Computed values

With rev-vdW-DF2 on r²SCAN+rVV10 geometries, we obtain for one H2 molecule on free-standing graphene with a 21.8° tilt boundary of pentagons and heptagons (remark: r2SCAN+rVV10 missed its lab check on the few such cases measured; partly strain, at r2SCAN+rVV10's lattice constant) a transition-state energy E<sub>TS</sub> for crossing the membrane, relative to the free gas of 7.29 eV and a permeation barrier height E(TS) − E(physisorbed) of 7.35 eV.
Calculations on one NH3 molecule on free-standing monolayer h-BN with a ten-atom hole (two fused rings) whose 8 rim atoms each carry one H (the relaxed defect's two sides differ, and one is called the upper) with r²SCAN+rVV10 (remark: r2SCAN+rVV10 missed its lab check on the few such cases measured; a lower path may be missing; only a gas that has settled in a well meets a barrier) yield a transition-state energy E<sub>TS</sub> for crossing the membrane, relative to the free gas of -0.060 eV.